{"formula": "SrBiFeNbO6", "sg": "R3", "xc": "PBEsol", "lowest optical phonon frequency at Γ (imaginary shown as negative) [cm^-1]": 94.88}
{"formula": "AlRhH6", "sg": "R-3m", "xc": "PET-OMat-S (machine-learned potential)", "lowest optical phonon frequency at Γ (imaginary shown as negative) [cm^-1]": -1008}
{"formula": "Hf6Al2C", "sg": "Fm-3m, No. 225", "xc": "SevenNet-0 (machine-learned potential)", "lowest optical phonon frequency at Γ (imaginary shown as negative) [cm^-1]": 30.93}
{"formula": "U2Ru3Al", "sg": "P63/mmc", "xc": "SevenNet-0 (machine-learned potential)", "remark": "doubtful: it relaxed to a cell whose proportions differ from the given one's by over 8%", "lowest optical phonon frequency at Γ (imaginary shown as negative) [cm^-1]": -79.75}
{"formula": "PbZnTe2", "sg": "R-3m, No. 166", "xc": "SevenNet-0 (machine-learned potential)", "lowest optical phonon frequency at Γ (imaginary shown as negative) [cm^-1]": -32.85}
{"formula": "BaCu4Sb2", "sg": "R-3m", "xc": "PET-MAD-S 1.6 (machine-learned potential)", "lowest optical phonon frequency at Γ (imaginary shown as negative) [cm^-1]": 10.60}
{"formula": "ScInPbCl6", "sg": "P312", "xc": "WC", "lowest optical phonon frequency at Γ (imaginary shown as negative) [cm^-1]": -33.17}
{"formula": "C7H10NO5P", "sg": "P-1", "case": "at 2 GPa", "xc": "rVV10", "lowest optical phonon frequency at Γ (imaginary shown as negative) [cm^-1]": 64.53}
{"formula": "RuIrO4", "sg": "Pmn21, No. 31", "xc": "SevenNet-0 (machine-learned potential)", "lowest optical phonon frequency at Γ (imaginary shown as negative) [cm^-1]": 88.34}
{"formula": "Ir2PbGa2", "sg": "P63/mmc, No. 194", "xc": "MACE-MPA-0 (machine-learned potential)", "lowest optical phonon frequency at Γ (imaginary shown as negative) [cm^-1]": 45.99}
{"formula": "Mg2Sn2S3Se", "sg": "R-3m, No. 166", "xc": "PET-OMAD-S (machine-learned potential)", "lowest optical phonon frequency at Γ (imaginary shown as negative) [cm^-1]": 61.47}
{"formula": "C9H3I2NO2S", "sg": "C2/c, No. 15", "xc": "rVV10", "lowest optical phonon frequency at Γ (imaginary shown as negative) [cm^-1]": 24.77}